We ran r2SCAN on a neutral Ga antisite on the Al site in Sr₅Ga₂Al₃Sn (P6̄m2, hexagonal) (33 atoms/cell) and found that its density of states within about 0.4 eV of the Fermi level is 0.327 states/eV per atom.